{"compound": "H-terminated Si(001)-(2×1) apart from the reaction site, with one P atom in the nearest equivalent top-layer site not bonded to the reaction site", "system": "reaction Si2H6(g) → SiH3* + SiH3* (dissociative adsorption) at the two atoms of one dimer (bare Si and bare Si), no H on P, 2.36 nm² surface cell", "method": "transition-state theory on r²SCAN+rVV10", "remark": "this method missed its lab check on barriers", "log10 k_ads→TS (k in s⁻¹) at 800 °C": 10.5, "log10 k_ads→TS (k in s⁻¹) at 1000 °C": 10.8}
{"compound": "single interstitial In atom in a-Al3O3N", "system": "charge q = +1, EF − E_VBM = Eg/2, mean of the per-cell minimum-energy sites", "method": "r²SCAN+rVV10 on r²SCAN geometries", "remark": "not checked against measurements; a learned potential made the glass", "solution energy relative to bulk In [eV]": 1.52, "solution energy relative to a free In atom [eV]": -1.13}
{"compound": "amorphous In-Ga-Zn oxide (In:Ga:Zn = 2:2:1)", "system": "In atom (bonded to 6 O; to 5 O without the defect; 3.57 Å from the defect) at interstitial H (charge -1; as H on metal; nearest metals In at 1.8 Å, In at 2.1 Å, Ga at 3.3 Å, Zn at 3.4 Å and In at 3.6 Å)", "method": "r²SCAN", "remark": "not checked against measurements; a learned potential made the glass; usually not the lowest form at this charge; without the cell's charged background, about 0.2 eV higher per unit of positive charge; with the core hole its sign may differ", "In 1s binding energy shift without final-state effects, relative to the In average in the defect-free film [eV]": -0.10, "initial-state ΔBE(In 1s) vs. the same atom without the defect [eV]": -0.23}
{"compound": "bilayer of a-HfO2 on top of a-Al2O3", "system": "Hf atom (bonded to 7 O at 2.04 to 2.38 Å; 2.9 Å from the defect's centre; 3.2 Å into the amorphous HfO2 from the interface) at an O vacancy (charge +2; 1.7 Å into the amorphous HfO2 from the interface) in a stack", "method": "PBEsol ΔSCF on HSE06 geometries", "remark": "atoms' shifts narrowly missed their lab check; one small model of the interface; includes a wider rearrangement of the stack; the frozen core made Hf's shifts 21% too large in test molecules", "Hf 4f core-level shift (CLS) referenced to the same atom in the defect-free cell [eV]": 0.26, "Hf 4f chemical shift due to initial-state effects, relative to the same atom in the defect-free system [eV]": 0.27, "final-state contribution to the Hf 4f core-level shift relative to the same atom without the defect [eV]": -0.01}